DFT results

TiAl₂Si (#119) by MACE-MPA-0 (machine-learned potential) => wavenumber of the lowest-lying optical phonon at the Brillouin zone centre (negative if imaginary) 175.4 1/cm
BaCa2O3 (Immm) by MS0 => cell volume per atom 17.2 Å^3/atom
Sc₂RuAl (#225), using the Sc₂RuCo cell parameters by HSE03+SOC => N(E) within ~0.2 eV of EF 0.443 states/eV per atom, ⟨vF⟩ 5.115 10⁵ m/s
CdB2O4 (Cccm), +0.8% uniaxial strain along [100] by PBEsol (remark: without LO-TO splitting) => top zone-centre optical mode 1201 1/cm
Sb₃GaSeS₃Te₂ (#8) by PET-OMAD-S+D3(BJ) (machine-learned potential) => isotropic Poisson ratio (VRH) 0.324
ZrW₂N₃ (#155), using the TiW₂N₃ cell parameters by SCAN => N(E) within ~0.4 eV of EF 0.311 states/eV per atom
Hf₂V₃Co (#166), +1% [11-20] uniaxial strain by PBEsol (remark: without LO-TO splitting) => top zone-centre optical mode 330 1/cm
SrTiNiAs2 (I-4m2) by HSE06 (remark: doubtful) => computed bandgap 0.47 eV
Mn2FeSn (F-43m) by SCAN => computed bandgap 0.00 eV
Al₄N₃P (#8), shear strain of +0.75% between the [010] and [100] directions by HSE06 => mean nearest-neighbour distance 1.955 Å, shortest P–neighbor distance in the first coordination shell 2.188 Å, largest P–ligand distance in the first coordination shell 2.230 Å
RbYSTe (R3m) by vdW-DF-cx => directional harmonic mean hole mass ⟨1/mh*⟩⁻¹ 0.398 m0
Ba₄Pd₃PtTe₄ (#5) by HSE06 => average electron effective mass 0.16 m0
ordered Si₀.₅Sn₀.₅ (#186) by TPSS => cell volume per atom 27.5 Å^3/atom
Ta₅Si (#65) by HSE06 => computed bandgap 0.00 eV
LiYCu₄ (#216) by r²SCAN => wavenumber of the lowest-lying optical phonon at the Brillouin zone centre (negative if imaginary) 126.2 1/cm
Cr2Tl (I4/mmm) by PBEsol+DMFT => computed bandgap 0.00 eV